Calculated properties

SmCuIn in P-62m; r2SCAN; high-energy cut-off of the phonon spectrum: 23 meV
L21 Ni2TaAl; r2SCAN; high-energy cut-off of the phonon spectrum: 40 meV
Ti6CN2 in P42/mnm, #136; r2SCAN; high-energy cut-off of the phonon spectrum: 86 meV
Zr5ZnSb3 in P63/mcm; PBEsol + spin-orbit coupling; high-energy cut-off of the phonon spectrum: 33 meV
Ti2GeSi in P21/m; r2SCAN; high-energy cut-off of the phonon spectrum: 57 meV
ErAl2Ge2 in P-3m1; r2SCAN; high-energy cut-off of the phonon spectrum: 40 meV
YMgAlGe2 in P3m1, #156; r2SCAN; high-energy cut-off of the phonon spectrum: 40 meV
HfRuPtZn in F-43m, #216; r2SCAN; high-energy cut-off of the phonon spectrum: 27 meV
Zr3InN in Cmcm, #63; r2SCAN; high-energy cut-off of the phonon spectrum: 64 meV
CaAuAl in Pnma; PBEsol + spin-orbit coupling; high-energy cut-off of the phonon spectrum: 34 meV